Calculated properties

Calculations on thermal ALD of MoSi2 on Si-terminated hexagonal MoSi2(10-11) from MoH2Cp2, then SiHCl3, then H2 (doses: 10 Pa for 2 s then 100 Pa for 10 s then 100 Pa for 10 s, with 5 s purges) with a mean-field microkinetic model on r2SCAN+rVV10//rev-vdW-DF2 (worse than guessing on published processes) (remark: this model missed its lab check; growth from the precursor alone may be false; the model has no sink for the precursor's carbon, so any that stays limits growth; some by-products' volatility is assumed; no growth of MoSi2; that may be false, as this functional puts deposition too far uphill) yield a net Mo growth per cycle (100 °C) of 0.00 atoms/nm² and a net Si growth per cycle (100 °C) of 0.00 atoms/nm².
Calculations on Mo on Mo(111) by thermal ALD, (EtBz)2Mo pulse, then O₃ pulse, then H₂ pulse (doses: 10 Pa for 2 s then 100 Pa for 10 s then 100 Pa for 10 s, with 5 s purges, PhEt: ethylbenzene) with a mean-field microkinetic model on optB88-vdW//rev-vdW-DF2 (worse than guessing on published processes) (remark: this model missed its lab check; the precursor already loosens a ligand as it lands; the model has no sink for the precursor's carbon, so any that stays limits growth; saturation is unsure, as dense layers rebuild the surface; unlimited, CVD-like growth from an endless supply of gas, with solid MoC favoured) yield a net Mo growth per cycle (400 °C) of 33 atoms/nm².